r2SCAN+rVV10 gives Pca2₁ Hf0.5Zr0.5O2 with 6.25% Ti on the cation sites (stress-free, single Hf15Zr15Ti2O64 special quasirandom structure, collective polarization reversal through the Pbcm intermediate with oxygen crossing the cation planes) (remark: this method missed its lab check; real films switch at far lower fields) an intrinsic coercive field from max. dE/dP along the path, forward switching of 14.6 MV/cm and a backward-switching intrinsic Ec, from the steepest gradient of the energy–polarization path of 14.6 MV/cm.

LDA predicts that wurtzite GaN alloyed with Sc at 33.3% of the cation sites ((0001) thin film, in-plane biaxial strain +2%, one Ga32Sc16N48 quasirandom supercell, homogeneous ferroelectric switching along the path through the planar h-BN-like configuration) (remark: the same calculation in r2SCAN+rVV10 missed its lab check; real films switch at far lower fields) has an intrinsic coercive field from max. dE/dP along the path, forward switching of 18.2 MV/cm and a backward-switching intrinsic Ec, from the steepest gradient of the energy–polarization path of 18.2 MV/cm.

r²SCAN gives polar orthorhombic (Pca21) HfO2 with Sn on 6.25% of the cation sites (stress-free, one quasi-random Hf30Sn2O64 cell, uniform polarization reversal through the tetragonal structure) (remark: the same calculation in r2SCAN+rVV10 missed its lab check; real films switch at far lower fields) an intrinsic coercive field from max. dE/dP along the path, forward switching of 15.1 MV/cm and a backward-switching intrinsic Ec, from the steepest gradient of the energy–polarization path of 20.5 MV/cm.

r2SCAN+rVV10 predicts that Pca2₁ ZrO2 with 6.25% Ge on the cation sites ((111) film, -2% biaxial strain, Zr30Ge2O64 SQS cell, homogeneous polarization switching via Pbcm with O crossing the cation planes) (remark: this method missed its lab check; real films switch at far lower fields) has an intrinsic coercive field from max. dE/dP along the path, forward switching of 15.3 MV/cm and a backward-switching intrinsic Ec, from the steepest gradient of the energy–polarization path of 15.7 MV/cm.

PBEsol predicts that wurtzite-type AlN (stress-free, uniform polarization reversal through the layered hexagonal structure) (remark: the same calculation in r2SCAN+rVV10 missed its lab check; real films switch at far lower fields) has an intrinsic coercive field from max. dE/dP along the path, forward switching of 28.2 MV/cm and a backward-switching intrinsic Ec, from the steepest gradient of the energy–polarization path of 27.9 MV/cm.

r²SCAN gives ferroelectric orthorhombic (Pca2_1) Hf0.75Zr0.25O2 with 1.56% uncompensated oxygen vacancies (per O site) (zero stress, single Hf24Zr8O63 SQS, homogeneous polarization switching via the tetragonal phase) (remark: the same calculation in r2SCAN+rVV10 missed its lab check; real films switch at far lower fields) an intrinsic coercive field from max. dE/dP along the path, forward switching of 15.6 MV/cm and a backward-switching intrinsic Ec, from the steepest gradient of the energy–polarization path of 16.2 MV/cm.

r2SCAN+rVV10 predicts that Pca2₁ Hf0.5Zr0.5O2 with 6.25% Ti on the cation sites (film orientation (111), biaxial strain -3%, one Hf15Zr15Ti2O64 SQS, switching path: uniform, polar ↔ spacer layer swap) (remark: this method missed its lab check; real films switch at far lower fields) has an intrinsic coercive field from max. dE/dP along the path, forward switching of 9.5 MV/cm and a backward-switching intrinsic Ec, from the steepest gradient of the energy–polarization path of 9.3 MV/cm.

PBEsol gives wurtzite Ga0.75Sc0.25N alloyed with B at 8.33% of the cation sites (zero stress, one Ga32Sc12B4N48 SQS supercell, coherent switching path through the planar layered-hexagonal structure) (remark: the same calculation in r2SCAN+rVV10 missed its lab check; real films switch at far lower fields) an intrinsic coercive field from max. dE/dP along the path, forward switching of 22.5 MV/cm and a backward-switching intrinsic Ec, from the steepest gradient of the energy–polarization path of 26.6 MV/cm.

r2SCAN+rVV10 predicts that wurtzite Ga0.75Sc0.25N alloyed with Gd at 4.17% of the cation sites (zero stress, one Ga34Sc12Gd2N48 SQS supercell, coherent switching path through the planar layered-hexagonal structure) (remark: this method missed its lab check; real films switch at far lower fields) has an intrinsic coercive field from max. dE/dP along the path, forward switching of 23.9 MV/cm and a backward-switching intrinsic Ec, from the steepest gradient of the energy–polarization path of 23.7 MV/cm.

LDA gives wurtzite GaN alloyed with Sc at 41.7% of the cation sites ((0001) thin film, in-plane biaxial strain -1%, one Ga28Sc20N48 quasirandom supercell, homogeneous ferroelectric switching along the path through the planar h-BN-like configuration) (remark: the same calculation in r2SCAN+rVV10 missed its lab check; real films switch at far lower fields) an intrinsic coercive field from max. dE/dP along the path, forward switching of 24.2 MV/cm and a backward-switching intrinsic Ec, from the steepest gradient of the energy–polarization path of 24.0 MV/cm.

r2SCAN+rVV10 gives polar orthorhombic (Pca21) HfO2 with Sc on 6.25% of the cation sites, compensating vacancies on 1.56% of the O sites and uncompensated vacancies on 1.56% of the O sites (stress-free, one quasi-random Hf30Sc2O62 cell, uniform polarization reversal with oxygen crossing the cation planes, through Pbcm) (remark: this method missed its lab check; real films switch at far lower fields) an intrinsic coercive field from max. dE/dP along the path, forward switching of 17.8 MV/cm and a backward-switching intrinsic Ec, from the steepest gradient of the energy–polarization path of 17.2 MV/cm.

PBEsol predicts that the polar Pca2₁ phase of ZrO2 with 6.25 cat.% Ga and compensating vacancies on 1.56% of O sites (stress-free, single Zr30Ga2O63 special quasirandom structure, collective polarization reversal through the Pbcm intermediate with oxygen crossing the cation planes) (remark: the same calculation in r2SCAN+rVV10 missed its lab check; real films switch at far lower fields) has an intrinsic coercive field from max. dE/dP along the path, forward switching of 14.8 MV/cm and a backward-switching intrinsic Ec, from the steepest gradient of the energy–polarization path of 13.0 MV/cm.